Computed values

With r2SCAN, we obtain for Y3PdAg2In3 [P-62m, hexagonal] a net magnetization of 0.00 μ_B/atom.
With r2SCAN, we obtain for TbMgNi2Sb2 [R3m] a V/N of 20.0 A^3/atom.
Calculations on P in Si(001) in the presence of Br (Δμ = −0.43 eV) with r2SCAN yield an E_surf of 0.760 J/m², a threshold chemical potential for clearing of -1.07 eV, a margin to a phase boundary of 0.63 eV and an E_seg of -0.992 eV.
With r2SCAN, we obtain for the (331) surface of Ca2PdTl [Fm-3m] a γ_surf of 0.67 J/m².
Calculations on PrNiH3 [Cmcm, orthorhombic] (compare: mixture) with PBEsol (remark: 4f levels left out) yield a PBEsol equilibrium volume of 10.31 A^3/atom and an E_f (PBEsol) of -0.475 eV/atom.
Calculations on the (001) surface of SnCl2F2 [I4/mmm] (against: InP) with HSE06, with the vacuum from r2SCAN+rVV10 yield an ionization energy (HSE06) of 9.12 eV and an EA (HSE06) of 5.15 eV.
With r2SCAN, we obtain for Y3O4Cl [P4/mmm, tetragonal] a ΔHf of -3.54 eV/atom.
With r2SCAN, we obtain for ThIrGe3 [I4mm, tetragonal] a V/N of 19.6 A^3/atom.
Calculations on CuRhTe2 [P-3m1, trigonal] with r2SCAN yield a net magnetization of 0.00 μ_B/atom.
With r2SCAN, we obtain for LaPtSi2 [Cmcm, orthorhombic] a theoretical Eg of 0.00 eV.
With r2SCAN, we obtain for MgHfPd [P4/nmm] a ΔHf of -0.54 eV/atom.
With ΔSCF r2SCAN, we obtain for NV⁻ in 3C-SiC at (+0.75, +0.75, +2)% strain a ZPL of 0.9902 eV.
With r2SCAN, we obtain for baddeleyite-type tantalum oxynitride an elastic shear modulus of 142 GPa and a modulus of elasticity in tension of 366 GPa.
With r2SCAN, we obtain for AcPdGe [P6_3/mmc, hexagonal] a V/N of 24.9 A^3/atom.
Calculations on ThPtZn(210) surface [Pnma, orthorhombic] with PET-MAD, on structures that it relaxed and DFT didn't (remark: on (210), nearest to Pt and Th) yield an E_ads(dissociated CH4, adjacent fragments, MLIP//MLIP) of -0.05 eV.
Calculations on interstitial H in Sr2BiF [P21/c] with the study of a defect (r2SCAN, against HSE06's band edges) yield a defect formation energy (DFE) with EF at the center of the band gap, under defect-favoring growth conditions of 1.18 eV and a formation energy of interstitial H⁺ with the Fermi level at the valence band maximum (H2 gas reference) of 0.76 eV.
Calculations on LiZr2Te3 [P63/mmc] with r2SCAN+rVV10 yield a crystallographic density Dx of 6.53 g/cm3, an atomisation energy per atom of 4.61 eV/atom and a density of states at the Fermi level of 0.541 per eV per atom.
Calculations on Nb3GeN [Cmcm, orthorhombic] with r2SCAN yield a V/N of 14.5 A^3/atom.
With r2SCAN+rVV10, we obtain for Zr2ReNi [Fm-3m, cubic] a ΔHf of -0.32 eV/atom.
With VASP (PBEsol with hybrid band edges), we obtain for CuGaSe2, doped with 10^17.2 cm⁻³ Li, grown at 600 °C with anion share 1 and copper share 1 a log10 of the free hole concentration p in cm⁻³ of 17.69, a log₁₀(compensating charge density/cm⁻³) of 19.79 and a chemical-potential supersaturation of -0.794 eV.
With r2SCAN, we obtain for B-tantala [C2/c, monoclinic] an elastic shear modulus of 78 GPa and a modulus of elasticity in tension of 197 GPa. Experiment gives Ta2O5 (phase not stated) a shear modulus of 58 GPa (effective C44 of textured sputtered film, surface acoustic waves) and a Young's modulus of 133 GPa (film, dual ion beam sputtered).
Calculations on ZrO2: monoclinic ZrO2 with 2 Al and 1 O added, and 2 Zr removed, in charge state −1, structure 028a07 with r2SCAN yield a relative energy (starting structure = 0) of -0.47 eV.
With r2SCAN, we obtain for KYTh3As5 [R3m, rhombohedral] a V/N of 28.7 A^3/atom.
With r2SCAN, we obtain for alpha-pentatantalum trisilicide(101) surface a workfunction of 4.14 eV.